| crystal | symmetry | theory | result |
|---|---|---|---|
| tetragonal lanthanum yttrium scandium oxide (LaYSc$_2$O$_6$) | P4/mmm | HSE06 | theoretical electronic band gap 3.96 eV |
| TiN2O6F2 | P-3m1 | HSE06+D3 | mean atomic volume 11.0 Å³/atom |